Simulation summary

| Compound | Symmetry | Method | E_mix (ref. YLuO₃ and YLuS₃, both R32) [meV atom⁻¹] |
|---|---|---|---|
| monoclinic Lu₂Y₂SO₅ | C2 | DFT (r2SCAN) | 92.35 |